Calculations on a silver-on-antimony substitution in Hf4SbAs2P (P-6m2) (1 of 4 replaced) with r2SCAN+D3(BJ)+SOC (remark: doubtful: it includes the strain energy of another functional's geometry) yield an energy of substitution of 2.30 eV.